- α-quartz SiO<sub>2</sub>(0001) (bare, siloxane-bridged surface, no silanols), etch step (*O)2SiF2 + HF(g) + NH3(g) → (*O)SiF3 + *OH + NH3(g) (HF breaking the Si-O back bond, with NH3 as the proton's relay; once the site has reacted with 2 HF), A<sub>cell</sub> = 1.44 nm²: r2SCAN+rVV10 (remark: not checked against measurements; a better way to the gas may need less) E<sub>des</sub> of the gaseous product 0.82 eV
- β-phase Si<sub>3</sub>N<sub>4</sub> (10-10) surface functionalized with NH<sub>2</sub> at 4.5 groups/nm² and NH at 4.5 groups/nm², etch step (*N)3SiF + HF(g) + NH3(g) → (*N)2SiF2 + *NH + NH3(g) (HF breaking the Si-N back bond, with NH3 as the proton's relay), A<sub>cell</sub> = 1.32 nm²: HSE06-D3(BJ)//r2SCAN+rVV10 with a ωB97M-V cluster correction (remark: not checked against measurements; a better way to the gas may need less) E<sub>des</sub> of the gaseous product 0.45 eV
- (10-10) face of AlN with all outermost Al singly NH<sub>2</sub>-terminated and all outermost N singly H-terminated, reaction N-AlMeCl* + H → N-AlMe* + HCl (ligand's removal by a hydrogen atom; following N-H* + AlMe2Cl → N-AlMeCl* + CH4; the grafted Al is bonded to one N and one NH2 of the surface), A<sub>cell</sub> = 0.93 nm²: rev-vdW-DF2//r2SCAN+rVV10 (remark: not checked against measurements; includes a rearrangement after desorption) ΔE<sub>des</sub> (gaseous product) -0.11 eV